Calculated properties

Crystal & Case & Functional & Remark & Result \\
\hline
gaseous CF3CH2CHF2⁻ & doublet, rearranged, anion of: 1,1,1,3,3-pentafluoropropane & ωB97X-D3(BJ) & the ion is at best metastable & C-F distance (min.) 1.364 Å; C-H distance (min.) 1.089 Å; shortest C-C distance 1.447 Å \\
gaseous CF3SO3H⁻ & doublet, in loosely held pieces, anion of: trifluoromethanesulfonic acid & ωB97X-D3(BJ) & - & C-F distance (min.) 1.335 Å; carbon–sulfur distance 1.814 Å; S-O distance (min.) 1.442 Å; O-H distance (min.) 1.576 Å \\